{"formula": "HfSnO4", "sg": "Pnc2", "xc": "HSEsol", "calculated band gap [eV]": 4.71}
{"formula": "Na3Cu5O4", "sg": "Cm", "case": "neutral Cu-on-Na antisite (10-fold site), 24-atom cell, from the pure elements", "xc": "GGA-PBEsol", "E_form [eV]": 1.59}
{"formula": "MgCdSe2", "sg": "I-42d", "case": "(1 1 0) surface plane, d_slab = 4.2 Å", "xc": "PBE0@PBE", "ionization potential [eV]": 7.07}
{"formula": "rock-salt aluminum arsenide", "sg": "Fm-3m", "xc": "vdW-DF-cx", "mean density of states in a window of roughly ±0.4 eV centred on EF [states/eV per atom]": 0.382}
{"formula": "indium (In)", "case": "(001) thin film, film thickness ~9 Å", "xc": "r²SCAN", "mean density of states in a window of roughly ±0.2 eV centred on EF [states/eV per atom]": 0.525}
{"formula": "GaAlSb2", "sg": "P-4m2", "xc": "GGA-PBEsol", "V/N [Å³/atom]": 28.9}
{"formula": "HfWN2", "sg": "P-6m2", "case": "(11-20) surface plane, d_slab = 5.8 Å", "xc": "revPBE", "electron work function [eV]": 3.62}
{"formula": "half-Heusler ScPtSb", "case": "Hf_Sc, on 1 of 16 sublattice sites", "xc": "GGA-PBEsol", "substitutional energy [eV]": 1.42}
{"formula": "PtPdSi2", "sg": "Pmn2_1", "case": "(1 0 0) surface plane, d_slab = 7.1 Å", "xc": "SevenNet-0 (machine-learned potential)", "surface energy γ [J/m^2]": 0.86}
{"formula": "Na2TaNbO6", "sg": "C2", "xc": "GGA-PBE", "enthalpy of formation [eV atom⁻¹]": -2.52}
{"formula": "4H-cadmium iodide", "case": "S_I (site 1 of 2), on 1 of 16 sublattice sites", "xc": "HSE", "remark": "doubtful", "total spin magnetic moment of the cell [μB]": 1}
{"formula": "WMoGeSi3", "sg": "P4mm", "case": "(110) surface, 6.8 Å film", "xc": "GGA-PBEsol", "surface energy γ [J/m^2]": 2.31}
{"formula": "Ta2TiC3", "sg": "Immm", "case": "H_i (q = 0), 30-atom host supercell", "xc": "GGA-PBEsol", "mean density of states in a window of roughly ±0.4 eV centred on EF [states/eV per atom]": 0.287}
{"formula": "PdNiGe2", "sg": "Pmc2_1", "case": "(0 1 0) surface plane, d_slab = 18.0 Å", "xc": "GGA-PBE", "mean density of states in a window of roughly ±0.2 eV centred on EF [states/eV per atom]": 0.426}
{"formula": "TiSnSSe3", "case": "As substituting for S in a sheet, 1 in 6", "xc": "MACE-MPA-0 (machine-learned potential)", "substitutional energy [eV]": 0.86}
{"formula": "SnGeO4", "sg": "Cmmm", "case": "(0 1 0) surface plane, d_slab = 13.1 Å", "xc": "GGA-PBE", "ionization potential [eV]": 7.41}
{"formula": "Mg2SnGeO6", "sg": "R3", "case": "Mg_Ge (q = 0), 40-atom host supercell", "xc": "PW91", "calculated max. energy gap near EF [eV]": 3.147, "calculated E_gap (HOMO-LUMO) [eV]": 0.000}
{"formula": "RhCuAg2", "sg": "Cmmm", "xc": "PET-OMat-S (machine-learned potential)", "polycrystalline shear modulus in the Voigt-Reuss-Hill approximation [GPa]": 41.98, "Young's modulus E in the Hill approximation [GPa]": 113.6, "frequency of the highest optical mode at Γ in the computed cell [1/cm]": 222.4, "RhCu3–RhAg3 mixing energy (Cmmm endmembers as reference) [meV atom⁻¹]": 76.94, "VRH Poisson's ratio": 0.353, "longitudinal wave velocity of the polycrystalline aggregate [km/s]": 4.228}
{"formula": "LaNiSi", "sg": "I41md", "case": "(110) surface, 7.3 Å film", "xc": "GGA-PBEsol", "electron work function [eV]": 3.44}
{"formula": "TaNb3Se8", "sg": "P3m1", "case": "Ta_i (q = 0), 36-atom host supercell", "xc": "PBE+D3(BJ)", "mean density of states in a window of roughly ±0.4 eV centred on EF [states/eV per atom]": 0.501}
{"formula": "Cs2AgF4", "sg": "I4/mmm", "case": "(001) surface, 22.2 Å film", "xc": "r²SCAN", "remark": "doubtful: it includes the strain energy of another functional's geometry", "surface energy γ [J/m^2]": 0.11}
{"formula": "PbCl2-type barium bromide", "case": "Ba_i (q = 0), 24-atom host supercell", "xc": "r²SCAN", "largest host-atom relaxation distance [Å]": 1.359}
{"formula": "zirconium disilicide (ZrSi2)", "sg": "C2/c", "case": "Mo_Zr, on 1 of 10 sublattice sites", "xc": "GGA-PBE", "substitutional energy [eV]": 2.03}
{"formula": "HfZrSi2", "sg": "Pmn2_1", "case": "Va_Hf (q = 0), 32-atom host supercell", "xc": "GGA-PBE", "mean density of states in a window of roughly ±0.4 eV centred on EF [states/eV per atom]": 0.375}